Computed values

tetragonal BaPtAl6 (space group P4/mmm), neutral Pt_i, 32-atom cell; PBEsol; average DOS within approximately ±0.4 eV of the Fermi level: 0.299 states/eV per atom
CaLaY2Ru (space group P4/mmm), neutral Ca-on-La antisite, 30-atom cell, from the pure elements; BEEF-vdW (remark: doubtful: it includes the strain energy of another functional's geometry); formation enthalpy: 0.14 eV
Ca4Zn3In (space group I4/mmm), (100) surface, 10.4 Å film; LDA (remark: doubtful: it includes the strain energy of another functional's geometry); surface energy per unit area: 0.97 J m-2
(001) monoclinic Ta3Nb8 surface (space group C2/m), 18.6 Å film; r²SCAN+SOC; WF: 3.78 eV
Ag4Cd2Ge2SeSTe6 (space group Pm); PET-OMat-S (machine-learned potential); G_Hill: 13.11 GPa; Young's modulus E in the Hill approximation: 35.31 GPa; maximum zone-centre vibrational frequency of the computational cell: 283.7 1/cm; mixing enthalpy with respect to Ama2 Ag2CdGeSeTe3 and Ama2 Ag2CdGeSTe3: -0.267 meV atom⁻¹; ν_VRH: 0.347; polycrystalline longitudinal sound velocity: 3.163 km/s
orthorhombic FeVO4 (space group Imma), Cl_O (next to 1 V), 1 in 16; AM05; calculated HOMO-LUMO energy gap ΔEHL: 0.000 eV
MgPd5Al4 (space group P4/mmm), (110) surface, 8.6 Å film; HSEsol; average DOS within approximately ±0.2 eV of the Fermi level: 0.328 states/eV per atom
WMo2S6 (space group Cm), sheet, 1 layer; LDA; me*: 0.40 m0
(010) orthorhombic HfTi2N2 surface (space group Immm), 6.1 Å film; r²SCAN+SOC; WF: 2.95 eV
orthorhombic BaPd2Zn2 (space group Fmmm); HSE06; calculated VBM–CBM gap: 0.00 eV
tetragonal TaV3Mn2Os2 (space group I4mm); PBEsol; formation enthalpy: -0.27 eV atom⁻¹
(001) tetragonal MnGaSn surface (space group I4/mmm), 12.2 Å film; r2SCAN; average DOS within approximately ±0.2 eV of the Fermi level: 0.483 states/eV per atom; spin polarization ratio near the Fermi energy: -35.13 %; highest spin magnetic moment among all atomic sites: 3.795 μB
tetragonal TiMoCu (space group P4/nmm), Ta_Ti, 1 in 8; optB88-vdW; average DOS within approximately ±0.4 eV of the Fermi level: 0.610 states/eV per atom
KHfO3 (space group C2/m); HSE06; calculated VBM–CBM gap: 5.52 eV
tetragonal Mn2FeAl3 (space group P4/mmm); SevenNet-0 (machine-learned potential); bulk elastic modulus: 150 GPa
trigonal Ba3MnSn2O9 (space group P-3m1), neutral Mn_Sn, 30-atom cell; PBEsol; net spin magnetization integrated over the cell: 9 μB; highest spin magnetic moment among all atomic sites: 2.527 μB